Simulation summary

compound & symmetry & system & theory & Ir isomer shift δ (vs. Ir metal) [mm/s] \\
\hline
intermetallic Cr$_2$Ru$_5$Ir & Amm2, no. 38 & 193Ir Mössbauer spectrum & r²SCAN & 1.30 \\
intermetallic LaIr$_3$Ga$_2$ & P6/mmm, no. 191 & 193Ir Mössbauer spectrum & r²SCAN & -0.20 \\
intermetallic Sr$_6$IrPd & C2/m, no. 12 & 193Ir Mössbauer spectrum & r2SCAN+rVV10 & 2.82 \\
zirconium iridium nitride (Zr$_6$Ir$_2$N) & P2$_1$/c, no. 14 & 193Ir Mössbauer spectrum & r²SCAN & 2.80 \\